formula & space group & system & functional & remark & result \\
\hline
Rb5NaSe3 (rubidium sodium selenide) & P-62m & - & r²SCAN & - & average electron effective mass 0.30 m₀ \\
NbMo2WSe8 (niobium molybdenum tungsten selenide) & Pmm2 & (010) biaxial strain, ε = -1.5% & r2SCAN+D3(BJ) & - & calculated bandgap energy 0.0 eV \\
2H-SiC & - & (11-20) biaxial strain, ε = -1% & MACE-MPA-0 (machine-learned potential) & - & E_strained − E_unstrained 3.566 meV per atom; ⟨σ_∥⟩ (tension positive) -5.469 GPa \\
Li2SbPO6 & R-3 & - & vdW-DF-C09 & - & lowest optical phonon frequency at Γ (imaginary shown as negative) 107.9 cm-1 \\
NaGaP2S7 & C2 & - & GGA-PBEsol & - & calculated minimum direct band gap 1.948 eV \\
CsPbI3 (cesium lead iodide) & Pm-3m & in the CsPbBr3 lattice & GGA-PBEsol & - & average electron effective mass 0.07 m₀ \\
WGeSi & Cm & +2% uniaxial strain parallel to [010] & DFT-LDA & doubtful & DOS within ~0.2 eV of E_F 0.146 states/eV per atom \\
KLaRu2O6 (potassium lanthanum ruthenium oxide) & Amm2 & (001)-plane biaxial strain: +3.6%, cell clamped out of plane & GGA-PBEsol & - & ⟨d_NN⟩ 2.118 Å; shortest bond length from Ru to its first coordination sphere 1.895 Å; distance from ruthenium to the furthest atom in its first coordination sphere 2.098 Å \\
HfZrTi2O8 (hafnium zirconium titanium oxide) & C222 & (001) biaxial strain, ε = +3% & GGA-PBE & - & cell volume per atom 13 Å^3/atom \\
Al2NP & Pmn21 & - & PBE+D3(BJ) & - & cell volume per atom 15 Å^3/atom \\
ordered Ga0.125Al0.875As & C2/m & -2.25% uniaxial strain parallel to [100] & GGA-PBEsol & - & lattice parameter a 11.63 Å; unit cell dimension b 7.566 Å; lattice parameter c 6.542 Å; D_calc 4.949 g/cc; ⟨d_NN⟩ 2.613 Å; shortest bond length from Al to its first coordination sphere 2.605 Å \\
MoRu3 & Imm2 & - & GGA-PBEsol & - & lattice parameter a 2.718 Å; unit cell dimension b 8.607 Å; lattice parameter c 4.706 Å; D_calc 12.04 g/cc; ⟨d_NN⟩ 2.645 Å; shortest bond length from Ru to its first coordination sphere 2.642 Å \\
Cu2InAlO4 (copper indium aluminum oxide) & C2/m & - & r²SCAN & doubtful & hole conductivity effective mass (directional harmonic mean) 2.940 m₀ \\
CoAl2 & P-3m1 & at 4 GPa & GGA-PBE & - & calculated bandgap energy 0.0 eV \\
ordered Cs0.5Na0.5F & P4/mmm & - & GGA-PBEsol & - & average electron effective mass 0.52 m₀ \\
SnSSe & - & two-dimensional crystal, in-plane ε_xx = ε_yy = +4.8% & PBE+D3(BJ) & doubtful & CBM depth below vacuum 5.3 eV \\
CoCu2Al3 & Fmm2 & - & r²SCAN & doubtful: it includes the strain energy of another functional's geometry & ΔE_f -0.1 eV atom⁻¹ \\
ordered Si1.5Ge0.5C & P3m1 & - & PET-OMAD-S (machine-learned potential) & - & cell volume per atom 13 Å^3/atom \\
AgLi7O4 (silver lithium oxide) & R-3m & - & PBE+D3(BJ) & - & hole conductivity effective mass (directional harmonic mean) 2.081 m₀ \\
AlW2Mo3 intermetallic & Pm & (100) biaxial strain, ε = -1% & TPSS & - & calculated bandgap energy 0.0 eV \\
Ba3Hf2Te7 (barium hafnium telluride) & I4/mmm & - & DFT-LDA & doubtful: it includes the strain energy of another functional's geometry & ΔE_f -1.2 eV atom⁻¹ \\
NbMoSi (niobium molybdenum silicide) & P-62m & - & PET-OMat-S (machine-learned potential) & without LO-TO splitting & highest optical phonon frequency at Γ 444 cm-1 \\
ScIn2P2As & P-6m2 & at 4.5 gigapascals & PBE+D3(BJ) & - & cell volume per atom 24 Å^3/atom \\
delta-AuSn & - & (10-10) biaxial strain, ε = +1% & GGA-PBEsol & - & DOS within ~0.2 eV of E_F 0.321 states/eV per atom; average Fermi velocity 11.37 10⁵ m/s; ⟨σ_∥⟩ (tension positive) 0.677 GPa \\